DFT results

orthorhombic La<sub>4</sub>Cu<sub>3</sub>S<sub>4</sub>O<sub>4</sub> in Fmm2, neutral interstitial La (La<sub>i</sub>), calculated in a cell of 30 atoms / HSE06 / electronic density of states near the Fermi level (within about 0.4 eV) 0.095 states/eV per atom
Ag2BiSbSe4 in Imma, (110) surface, 5.7 Å film / HSE06 / calculated bandgap energy 1.71 eV
rhombohedral Rb<sub>2</sub>MoWBr<sub>12</sub> in R-3m / PET-OMat-S (machine-learned potential) / elastic modulus C<sub>11</sub> 5.68 GPa / elastic modulus C<sub>12</sub> 5.65 GPa / elastic modulus C<sub>13</sub> 4.90 GPa / elastic modulus C<sub>33</sub> 14.95 GPa / elastic modulus C<sub>44</sub> 3.11 GPa / maximum zone-centre phonon frequency ω<sub>max</sub> of the modelled cell 220.1 1/cm
monoclinic InAl<sub>2</sub>NAs<sub>2</sub>(010) in Cm, d<sub>slab</sub> = 3.7 Å / r2SCAN / surface energy 0.51 J/m2
trigonal CoCu<sub>2</sub>Al<sub>3</sub> in P3m1, neutral Al vacancy defect (v<sub>Al</sub>) (next to 9 Al and 3 Cu), calculated in a cell of 54 atoms / PBEsol+DMFT / max. long-lived d moment (PM state) 0.330 μB / largest instantaneous d-shell magnetic moment 1.391 μB
tetragonal Ta<sub>3</sub>TiVC<sub>5</sub>(110) in I4mm, d<sub>slab</sub> = 8.7 Å / PBEsol / electronic density of states near the Fermi level (within about 0.2 eV) 0.387 states/eV per atom
monoclinic In<sub>6</sub>Al<sub>2</sub>P<sub>5</sub>Sb<sub>3</sub> in Pm / HSE03 / calculated HOMO-LUMO energy gap ΔE<sub>HL</sub> 0.094 eV
MgFe2Pd9 in P4/mmm, neutral Pd-on-Mg antisite, 48-atom cell / r2SCAN / avg. 1NN radial relaxation around the defect (+ outward, − inward) -0.003 Å / max. displacement of host atoms 0.012 Å